Relaxed structures from a DFT study of S on C's site at the Si core of the Lomer edge dislocation in SiC (F-43m)

They can include metastable forms and reference structures, such as a clean host or a free molecule. Learned potentials proposed many of the starting structures, and made any amorphous part.

The defect in the dipole's cell (C279SSi280), relaxed in r2SCAN:
560
Lattice="15.3561 -15.482 -1.5404 15.3562 15.482 1.5401 0 0 12.3218" pbc="T T T"
Si 15.323 -13.822 0.001
C 13.925 -12.654 -0.001
C 16.985 -12.725 0.001
Si 15.755 -9.396 0
Si 18.835 -9.43 0.001
Si 12.743 -9.321 0
Si 9.733 -9.21 0
C 14.281 -8.265 0
C 17.318 -8.3 0
C 20.436 -8.341 0.001
C 8.189 -8.198 0
C 11.273 -8.209 0
Si 6.645 -5.171 0
Si 9.728 -5.166 0
Si 12.739 -5.075 0
Si 15.735 -4.988 0.001
Si 18.822 -4.943 0.001
Si 21.966 -4.871 0.001
Si 25.118 -4.875 0
C 8.182 -4.176 0.001
C 5.167 -4.07 0
C 11.197 -4.061 0.001
C 14.165 -3.906 0.001
C 17.215 -3.857 0.001
C 20.339 -3.785 0.001
C 26.743 -3.791 0
C 23.543 -3.688 0
Si 7.125 -1.212 0.001
Si 9.387 -1.064 0.001
Si 3.852 -0.907 -0.002
Si 12.211 -0.684 0.001
Si 1.076 -0.62 0
Si 15.254 -0.585 0.001
Si 18.355 -0.515 0.001
Si 28.72 -0.524 -0.001
Si 21.55 -0.364 0.001
Si 25.536 -0.365 0
C 15.073 -14.908 1.54
Si 14.082 -11.566 1.54
Si 17.132 -11.63 1.542
C 15.672 -10.489 1.54
C 18.764 -10.544 1.546
C 12.683 -10.376 1.54
Si 8.188 -7.188 1.541
Si 11.276 -7.189 1.541
Si 14.292 -7.197 1.54
Si 17.328 -7.188 1.541
Si 20.437 -7.193 1.542
Si 23.544 -7.195 1.543
C 6.639 -6.18 1.542
C 9.734 -6.178 1.541
C 12.78 -6.119 1.541
C 15.789 -6.08 1.54
C 18.868 -6.068 1.541
C 21.989 -6.026 1.541
Si 5.231 -3.047 1.55
Si 11.132 -3.026 1.545
Si 14.046 -2.824 1.542
Si 17.098 -2.757 1.541
Si 20.256 -2.663 1.541
Si 26.825 -2.667 1.54
Si 23.543 -2.533 1.541
C 9.605 -2.06 1.55
C 12.445 -1.761 1.542
C 15.465 -1.67 1.541
C 18.559 -1.609 1.541
C 28.516 -1.617 1.54
C 21.771 -1.477 1.541
C 25.313 -1.479 1.541
Si 10.159 1.441 1.548
Si 3.062 1.599 1.546
Si 13.33 1.599 1.543
Si 16.417 1.662 1.541
Si 19.439 1.757 1.541
Si 27.655 1.757 1.54
Si 22.257 2.085 1.541
Si 24.836 2.085 1.54
C 11.594 2.663 1.542
C 14.761 2.758 1.54
C 17.815 2.829 1.541
C 20.702 3.047 1.541
C 26.391 3.047 1.541
C 23.547 3.322 1.541
Si 6.628 5.974 1.546
Si 9.754 5.966 1.543
Si 12.899 6.041 1.54
Si 15.979 6.081 1.54
Si 18.992 6.158 1.541
Si 22.003 6.271 1.541
C 8.192 7.126 1.542
C 11.299 7.134 1.541
C 14.413 7.173 1.54
C 17.452 7.212 1.54
C 20.46 7.271 1.541
Si 18.981 10.393 1.54
Si 12.9 10.528 1.54
Si 15.979 10.472 1.54
C 14.504 11.611 1.54
C 17.545 11.551 1.54
Si 8.193 -3.194 1.557
C 6.753 -2.07 1.563
C 3.879 -1.819 1.578
C 8.209 2.458 1.567
C 4.811 2.692 1.559
Si 6.374 1.666 1.799
Si 15.321 -13.819 3.079
C 13.922 -12.653 3.081
C 16.976 -12.723 3.08
Si 15.753 -9.395 3.081
Si 18.83 -9.425 3.085
Si 12.743 -9.321 3.08
Si 9.733 -9.211 3.081
C 14.28 -8.264 3.081
C 17.315 -8.296 3.082
C 20.434 -8.338 3.083
C 8.189 -8.198 3.081
C 11.273 -8.209 3.081
Si 6.645 -5.173 3.086
Si 9.73 -5.169 3.085
Si 12.739 -5.075 3.083
Si 15.734 -4.987 3.081
Si 18.821 -4.941 3.081
Si 21.966 -4.87 3.081
Si 25.12 -4.873 3.081
C 8.186 -4.187 3.09
C 5.17 -4.073 3.088
C 11.198 -4.063 3.084
C 14.165 -3.906 3.082
C 17.215 -3.857 3.081
C 20.34 -3.785 3.081
C 26.745 -3.79 3.081
C 23.544 -3.687 3.081
Si 7.041 -1.036 3.092
Si 9.343 -1.041 3.086
Si 4.166 -0.688 3.09
Si 12.203 -0.679 3.083
Si 1.117 -0.597 3.081
Si 15.251 -0.584 3.082
Si 18.355 -0.515 3.081
Si 28.733 -0.521 3.08
Si 21.551 -0.364 3.081
Si 25.539 -0.365 3.08
C 5.92 0.395 3.105
C 10.476 0.38 3.083
C 2.807 0.515 3.08
C 13.575 0.516 3.081
C 16.663 0.577 3.081
C 19.761 0.673 3.081
C 27.332 0.673 3.08
C 22.727 1.069 3.081
C 24.365 1.069 3.081
Si 8.206 3.628 3.112
Si 4.915 3.797 3.105
Si 11.469 3.768 3.085
Si 14.606 3.849 3.081
Si 17.656 3.915 3.081
Si 20.61 4.097 3.081
Si 26.484 4.098 3.081
Si 23.547 4.285 3.081
C 6.605 4.814 3.09
C 9.786 4.806 3.088
C 12.97 4.923 3.081
C 16.065 4.99 3.081
C 19.054 5.105 3.081
C 22.015 5.267 3.081
C 25.078 5.268 3.081
Si 11.293 8.283 3.082
Si 14.397 8.282 3.082
Si 17.437 8.277 3.081
Si 20.456 8.288 3.082
C 12.858 9.405 3.081
C 15.934 9.388 3.083
C 18.949 9.355 3.082
C 9.742 9.453 3.082
Si 17.638 12.615 3.096
Si 14.614 12.712 3.084
C 16.238 13.791 3.088
C 15.074 -14.907 4.62
Si 14.081 -11.566 4.621
Si 17.132 -11.63 4.621
C 15.671 -10.489 4.621
C 18.764 -10.548 4.622
C 12.683 -10.376 4.621
Si 8.189 -7.19 4.622
Si 11.277 -7.191 4.622
Si 14.292 -7.197 4.622
Si 17.327 -7.186 4.622
Si 20.436 -7.191 4.621
Si 23.546 -7.193 4.622
C 6.64 -6.184 4.624
C 9.736 -6.181 4.623
C 12.78 -6.12 4.622
C 15.788 -6.079 4.622
C 18.867 -6.066 4.621
C 21.989 -6.024 4.621
Si 8.187 -3.176 4.626
Si 5.247 -3.021 4.623
Si 11.127 -3.018 4.623
Si 14.043 -2.822 4.622
Si 17.097 -2.757 4.622
Si 20.256 -2.663 4.621
Si 26.831 -2.665 4.621
Si 23.544 -2.533 4.621
C 6.769 -2.05 4.622
C 9.603 -2.051 4.623
C 3.925 -1.766 4.624
C 12.445 -1.759 4.621
C 15.464 -1.67 4.622
C 18.559 -1.609 4.621
C 28.527 -1.614 4.621
C 21.772 -1.477 4.621
C 25.317 -1.478 4.621
Si 10.141 1.446 4.627
Si 6.246 1.462 4.646
Si 3.057 1.607 4.626
Si 13.326 1.6 4.621
Si 16.417 1.662 4.621
Si 19.439 1.757 4.621
Si 27.655 1.758 4.621
Si 22.257 2.084 4.621
Si 24.836 2.085 4.621
C 8.201 2.427 4.628
C 4.785 2.669 4.629
C 11.594 2.66 4.621
C 14.761 2.757 4.621
C 17.815 2.828 4.62
C 20.703 3.046 4.621
C 26.391 3.047 4.62
C 23.547 3.321 4.621
Si 6.626 5.975 4.628
Si 9.757 5.969 4.627
Si 12.9 6.041 4.622
Si 15.98 6.081 4.621
Si 18.992 6.157 4.621
Si 22.003 6.27 4.621
C 8.192 7.128 4.624
C 11.302 7.137 4.623
C 14.414 7.173 4.622
C 17.453 7.212 4.622
C 20.461 7.27 4.621
Si 18.985 10.394 4.626
Si 12.903 10.529 4.622
Si 15.981 10.473 4.627
C 17.548 11.549 4.633
C 14.507 11.611 4.623
Si 15.321 -13.82 6.162
C 13.922 -12.653 6.161
C 16.975 -12.723 6.162
Si 15.754 -9.395 6.162
Si 18.83 -9.425 6.158
Si 12.743 -9.322 6.161
Si 9.733 -9.212 6.161
C 14.281 -8.265 6.161
C 17.315 -8.296 6.161
C 20.434 -8.338 6.159
C 8.189 -8.201 6.161
C 11.274 -8.211 6.161
Si 6.648 -5.168 6.161
Si 9.728 -5.166 6.162
Si 12.738 -5.074 6.162
Si 15.734 -4.986 6.162
Si 18.821 -4.941 6.162
Si 21.966 -4.87 6.162
Si 25.121 -4.873 6.161
C 8.186 -4.181 6.162
C 5.176 -4.065 6.161
C 11.197 -4.061 6.162
C 14.164 -3.906 6.162
C 17.215 -3.857 6.162
C 20.34 -3.785 6.162
C 26.748 -3.789 6.161
C 23.545 -3.686 6.161
Si 7.037 -1.038 6.162
Si 9.339 -1.038 6.162
Si 4.17 -0.682 6.16
Si 12.199 -0.677 6.161
Si 1.127 -0.589 6.161
Si 15.251 -0.583 6.162
Si 18.355 -0.515 6.162
Si 28.735 -0.518 6.161
Si 21.551 -0.363 6.162
Si 25.54 -0.364 6.161
C 5.9 0.381 6.162
C 10.477 0.379 6.161
C 2.803 0.516 6.161
C 13.574 0.516 6.161
C 16.663 0.577 6.161
C 19.761 0.673 6.161
C 27.331 0.673 6.161
C 22.728 1.069 6.161
C 24.365 1.069 6.161
Si 8.197 3.599 6.162
Si 4.91 3.778 6.162
Si 11.465 3.767 6.161
Si 14.606 3.849 6.161
Si 17.656 3.914 6.161
Si 20.61 4.096 6.161
Si 26.484 4.098 6.161
Si 23.547 4.285 6.161
C 6.601 4.802 6.162
C 9.781 4.8 6.162
C 12.968 4.922 6.161
C 16.065 4.989 6.161
C 19.054 5.104 6.161
C 22.015 5.266 6.161
C 25.078 5.267 6.161
Si 11.295 8.285 6.162
Si 14.399 8.283 6.163
Si 17.439 8.277 6.163
Si 20.457 8.286 6.163
C 12.861 9.406 6.162
C 15.936 9.387 6.165
C 18.951 9.353 6.164
C 9.743 9.456 6.162
Si 14.63 12.719 6.16
Si 17.681 12.652 6.164
C 16.263 13.804 6.161
C 15.072 -14.908 7.701
Si 14.082 -11.566 7.702
Si 17.132 -11.631 7.7
C 15.672 -10.489 7.702
C 18.763 -10.544 7.697
C 12.684 -10.376 7.702
Si 8.189 -7.19 7.7
Si 11.277 -7.191 7.701
Si 14.293 -7.197 7.702
Si 17.329 -7.188 7.702
Si 20.437 -7.193 7.701
Si 23.545 -7.195 7.7
C 6.64 -6.184 7.699
C 9.736 -6.181 7.7
C 12.78 -6.12 7.701
C 15.789 -6.08 7.702
C 18.868 -6.068 7.702
C 21.989 -6.026 7.701
Si 8.187 -3.176 7.698
Si 5.247 -3.021 7.699
Si 11.127 -3.018 7.7
Si 14.043 -2.822 7.702
Si 17.097 -2.757 7.702
Si 20.257 -2.663 7.702
Si 26.831 -2.665 7.701
Si 23.544 -2.533 7.702
C 6.768 -2.051 7.701
C 9.603 -2.05 7.701
C 3.924 -1.767 7.697
C 12.445 -1.759 7.701
C 15.464 -1.669 7.702
C 18.559 -1.609 7.702
C 28.527 -1.614 7.701
C 21.772 -1.477 7.702
C 25.317 -1.478 7.701
Si 10.14 1.446 7.696
Si 6.246 1.461 7.676
Si 3.056 1.606 7.697
Si 13.326 1.6 7.701
Si 16.416 1.662 7.701
Si 19.439 1.757 7.702
Si 27.655 1.758 7.701
Si 22.257 2.084 7.702
Si 24.836 2.085 7.701
C 8.201 2.426 7.694
C 4.785 2.669 7.696
C 11.593 2.66 7.701
C 14.761 2.757 7.701
C 17.815 2.828 7.701
C 20.703 3.046 7.702
C 26.391 3.047 7.701
C 23.547 3.322 7.702
Si 6.626 5.975 7.696
Si 9.756 5.968 7.696
Si 12.9 6.04 7.7
Si 15.98 6.079 7.701
Si 18.992 6.156 7.701
Si 22.004 6.269 7.702
C 8.192 7.128 7.699
C 11.301 7.136 7.7
C 14.414 7.171 7.701
C 17.452 7.209 7.701
C 20.461 7.267 7.701
Si 18.992 10.401 7.701
Si 12.907 10.532 7.701
Si 15.992 10.483 7.701
C 14.514 11.617 7.701
C 17.563 11.565 7.7
Si 15.322 -13.822 9.24
C 13.924 -12.654 9.242
C 16.985 -12.725 9.241
Si 15.755 -9.396 9.242
Si 18.835 -9.43 9.242
Si 12.744 -9.321 9.242
Si 9.733 -9.211 9.242
C 14.281 -8.265 9.242
C 17.318 -8.3 9.242
C 20.436 -8.341 9.241
C 8.189 -8.198 9.242
C 11.274 -8.209 9.242
Si 6.645 -5.173 9.237
Si 9.73 -5.169 9.238
Si 12.74 -5.075 9.24
Si 15.735 -4.987 9.242
Si 18.822 -4.942 9.242
Si 21.966 -4.871 9.242
Si 25.119 -4.874 9.241
C 8.186 -4.187 9.233
C 5.17 -4.073 9.234
C 11.198 -4.063 9.239
C 14.165 -3.906 9.242
C 17.216 -3.857 9.242
C 20.34 -3.785 9.242
C 26.745 -3.791 9.241
C 23.543 -3.688 9.242
Si 7.04 -1.036 9.231
Si 9.342 -1.041 9.238
Si 4.165 -0.689 9.231
Si 12.203 -0.679 9.24
Si 1.117 -0.597 9.24
Si 15.251 -0.584 9.242
Si 18.355 -0.515 9.242
Si 28.733 -0.521 9.241
Si 21.551 -0.363 9.242
Si 25.539 -0.365 9.242
C 5.918 0.394 9.219
C 10.476 0.38 9.239
C 2.807 0.514 9.242
C 13.575 0.516 9.241
C 16.663 0.577 9.242
C 19.761 0.674 9.242
C 27.331 0.673 9.241
C 22.727 1.069 9.242
C 24.365 1.069 9.242
Si 8.204 3.626 9.212
Si 4.914 3.797 9.22
Si 11.468 3.768 9.238
Si 14.605 3.849 9.241
Si 17.656 3.914 9.242
Si 20.61 4.096 9.242
Si 26.484 4.098 9.242
Si 23.547 4.285 9.242
C 6.604 4.814 9.234
C 9.785 4.806 9.236
C 12.969 4.922 9.241
C 16.065 4.989 9.241
C 19.054 5.104 9.242
C 22.015 5.266 9.242
C 25.078 5.267 9.242
Si 11.294 8.283 9.24
Si 14.398 8.282 9.239
Si 17.438 8.277 9.239
Si 20.457 8.286 9.24
C 12.86 9.405 9.24
C 15.935 9.386 9.237
C 18.95 9.353 9.238
C 9.742 9.453 9.241
Si 14.63 12.719 9.242
Si 17.681 12.651 9.237
C 16.262 13.804 9.241
Si 6.37 1.665 10.525
C 3.878 -1.82 10.742
C 15.058 -14.91 10.781
Si 14.083 -11.566 10.782
Si 17.141 -11.634 10.782
C 18.774 -10.555 10.782
C 15.677 -10.491 10.782
C 12.685 -10.376 10.782
Si 8.188 -7.188 10.782
Si 11.276 -7.189 10.782
Si 14.292 -7.197 10.782
Si 17.33 -7.189 10.782
Si 20.437 -7.194 10.782
Si 23.545 -7.196 10.782
C 6.639 -6.18 10.781
C 9.734 -6.178 10.782
C 12.78 -6.119 10.782
C 15.79 -6.08 10.782
C 18.868 -6.068 10.782
C 21.989 -6.027 10.782
Si 8.192 -3.194 10.766
Si 5.23 -3.048 10.773
Si 11.132 -3.026 10.778
Si 14.045 -2.823 10.781
Si 17.098 -2.757 10.782
Si 20.256 -2.663 10.782
Si 26.825 -2.667 10.781
Si 23.542 -2.533 10.782
C 6.752 -2.07 10.761
C 9.605 -2.06 10.774
C 12.445 -1.761 10.78
C 15.465 -1.67 10.782
C 18.559 -1.609 10.782
C 28.516 -1.617 10.781
C 21.771 -1.477 10.782
C 25.313 -1.479 10.782
Si 10.161 1.44 10.775
Si 3.061 1.599 10.777
Si 13.329 1.599 10.78
Si 16.417 1.661 10.782
Si 19.439 1.757 10.782
Si 27.655 1.757 10.782
Si 22.257 2.085 10.782
Si 24.836 2.085 10.782
C 8.207 2.458 10.757
C 4.809 2.69 10.766
C 11.595 2.662 10.78
C 14.761 2.757 10.782
C 17.815 2.828 10.782
C 20.702 3.046 10.782
C 26.391 3.047 10.782
C 23.547 3.322 10.782
Si 6.628 5.974 10.777
Si 9.754 5.965 10.78
Si 12.899 6.04 10.781
Si 15.98 6.081 10.781
Si 18.992 6.157 10.782
Si 22.003 6.27 10.782
C 8.192 7.126 10.781
C 11.299 7.134 10.781
C 14.413 7.172 10.78
C 17.452 7.211 10.781
C 20.46 7.27 10.782
Si 18.985 10.394 10.776
Si 12.902 10.529 10.78
Si 15.98 10.473 10.774
C 17.547 11.548 10.768
C 14.506 11.61 10.778
C 10.472 0.384 12.322
C 2.77 0.513 12.323
S 5.878 0.461 12.324
C 13.575 0.517 12.322
C 16.664 0.577 12.322
C 19.761 0.674 12.322
C 27.325 0.673 12.322
C 22.726 1.069 12.322
C 24.363 1.069 12.322
Si 8.194 3.618 12.323
Si 4.931 3.785 12.323
Si 11.464 3.767 12.322
Si 14.605 3.849 12.322
Si 17.656 3.915 12.322
Si 20.61 4.097 12.322
Si 26.485 4.098 12.322
Si 23.547 4.286 12.322
C 6.609 4.809 12.323
C 9.779 4.796 12.323
C 12.967 4.922 12.322
C 16.064 4.99 12.322
C 19.053 5.105 12.322
C 22.015 5.267 12.322
C 25.078 5.268 12.322
Si 11.292 8.282 12.322
Si 14.397 8.282 12.32
Si 17.436 8.277 12.321
Si 20.456 8.288 12.321
C 12.858 9.404 12.321
C 15.933 9.387 12.319
C 18.948 9.355 12.32
C 9.741 9.453 12.322
Si 17.637 12.614 12.304
Si 14.613 12.711 12.318
C 16.238 13.79 12.314
